Se segregated at the Σ9 (221)[1-10] symmetric tilt grain boundary in fcc Cu, 1 solute atom per 0.77 nm² | DFT (r2SCAN) (remark: not checked against measurements) | E(solute at its as-cleaved free-surface site) − E(solute on a substitutional site in bulk Cu): -2.50 eV